Relaxed structures from a DFT study of cleavage through a sheet of Ru on Mo sites in the (100) plane of Mo (Im-3m); 2.52 Ru per nm² or 1 per 4 primitive cells of the plane, neutral cell, cut between atomic planes 1.58 Å apart

They can include metastable forms, forms that only their symmetry keeps from distorting, and reference structures, such as a clean host or a free molecule. Many lattices were held, and may come from another functional. Learned potentials proposed many of the starting structures, and made any amorphous part.

A slab (39 Mo and 1 Ru atoms), relaxed in r2SCAN with the first 8 atoms held:
40
Lattice="6.3028 0 0 0 6.3028 0 0 0 26.7" pbc="T T F"
Mo 1.576 1.576 12.553
Mo 4.727 1.576 12.553
Mo 1.576 4.727 12.553
Mo 4.727 4.727 12.553
Mo 0 0 14.128
Mo 3.151 0 14.128
Mo 0 3.151 14.128
Mo 3.151 3.151 14.128
Mo 1.406 1.406 6.367
Mo 4.898 1.745 6.367
Mo 4.558 4.558 6.367
Mo 1.746 4.897 6.367
Mo 3.161 0.01 7.793
Mo 3.143 3.143 7.795
Mo 0.01 3.161 7.793
Mo 6.295 6.295 7.798
Mo 1.574 1.574 9.409
Mo 4.73 1.579 9.409
Mo 1.579 4.73 9.409
Mo 4.725 4.724 9.409
Mo 0.003 0.002 10.964
Mo 3.151 3.151 10.959
Mo 6.302 3.154 10.96
Mo 3.154 6.302 10.96
Mo 1.577 1.577 15.731
Mo 4.726 1.574 15.729
Mo 1.574 4.726 15.729
Mo 4.726 4.725 15.726
Mo 3.153 0 17.268
Mo 3.149 3.149 17.269
Mo 0.001 3.153 17.268
Mo 6.3 6.3 17.259
Mo 1.558 1.558 18.909
Mo 4.745 1.562 18.91
Mo 1.562 4.745 18.91
Mo 4.729 4.729 18.899
Ru 3.158 3.158 20.18
Mo 3.165 0.104 20.273
Mo 0.104 3.165 20.273
Mo 6.189 6.189 20.274

A periodic cell of the crystal with a sheet of the guest (Mo39Ru), relaxed in r2SCAN with its height free:
{"group": "P4/mmm", "cell": {"a": 6.303, "c": 15.732}, "sites": [["Mo", "1b", 0, 0, 0.5], ["Mo", "2e", 0, 0.5, 0.5], ["Mo", "2g", 0, 0, 0.0998], ["Mo", "2g", 0, 0, 0.2992], ["Mo", "2h", 0.5, 0.5, 0.1007], ["Mo", "2h", 0.5, 0.5, 0.3024], ["Mo", "4i", 0, 0.5, 0.0999], ["Mo", "4i", 0, 0.5, 0.3003], ["Mo", "4j", 0.2501, 0.2501, 0], ["Mo", "8r", 0.2479, 0.2479, 0.3996], ["Mo", "8r", 0.2501, 0.2501, 0.2003], ["Ru", "1d", 0.5, 0.5, 0.5]]}
